| Compound | System | Theory | Remark | Infrared intensity per cell, sum of the two in-plane polarizations [km/mol] |
|---|---|---|---|---|
| low-cristobalite SiO₂(101) (single-silanol coverage: 4.9 nm⁻²) | band of the O-H stretch of OH bonded to Si (the lower in wavenumber of 2 such; one mode per cell) at the reacting site after the step Hf-O-H* + HfCl4 → Hf-O-HfCl3* + HCl (earlier: HfCl4 binds at O-H and loses Cl as HCl, then H2O replaces the grafted group's Cl with OH, releasing HCl (three times)), 1.6 nm² cell | PBEsol | not checked against measurements; the product may have lower forms; rough, from few k-points | 250 |
| otherwise clean Si(001)-2×1 | band of the Sn-H stretch of SnH bonded to three Si (one mode per cell) at the reacting site before the step Cl* + H* → HCl(g) (at neighbouring atoms of two dimers in one row (Si-Cl and Sn-H)), 2.4 nm² cell | PBEsol | not checked against measurements; rough, from few k-points | 84 |